Within PBEsol, from the optical spectrum, Zn5Li4Si3 (space group P-6m2) (wavelength: 633, thickness: 10) is found to have a plasma frequency ωp of the free electrons of 5.50 eV.
BeTeCl2 (space group I-4m2) was studied in r²SCAN+rVV10, from the optical spectrum, where its plasma frequency ωp of the free electrons equals 5.23 eV.
Within r²SCAN, from the optical spectrum, Ga9Au (space group R32) is found to have a plasma frequency ωp of the free electrons of 6.16 eV.
Rh6SrAs4 (space group P-6m2) was studied in r²SCAN, from the optical spectrum, where its plasma frequency ωp of the free electrons equals 3.02 eV.